First-principles data

* monoclinic InGaS3 (Cm, monoclinic), (0 1 0) face, thickness t = 3.8 Å: PBE electron affinity 3.9 eV
* ScCl3 (R-3), sheet, 2 layers: PBE+D3(BJ) cleaving energy 0.2 J/m²
* wurtzite Si0.5Ge0.5, (10-10) face, H-terminated 16.9 Å slab: HSE06@PBE calculated energy band gap 1.3 eV; vs expt.: Si0.5Ge0.5 (alloy, amorphous): optical gap = 1.45 eV (film, hydrogenated a-Si,Ge:H, about 50 at.% Ge, glow discharge, Tauc plot)
* orthorhombic SnSeS (Imma, orthorhombic), (1 1 0) face, thickness t = 10.8 Å: PBE+D3(BJ) electron affinity 5.3 eV
* FeNiB2 (P21/m): PBEsol unit-cell edge length a 3.925 Å, b-axis lattice constant 3.017 Å, unit-cell edge length c 5.199 Å, crystallographic density Dx 7.349 g/cm3, mean NN distance 1.945 Å, cell angle beta (conventional cell) 91.60 deg
* tetragonal zinc chromite (I4_1/amd, tetragonal), O-site N (N(O)), site fraction 1/16: PBE0 calculated electronic gap between occupied and empty levels 2.584 eV, net spin magnetisation per cell 1 μB, maximum site-projected spin moment 2.922 μB
* Fe2CoPd (P4/mmm), (110) surface, 7.8 Å film: PBE surface energy σ 2.0 J/m²
* orthorhombic Ta2VCN2 (Amm2, orthorhombic): MACE-MPA-0 (machine-learned potential) ΔEf -0.7 eV per atom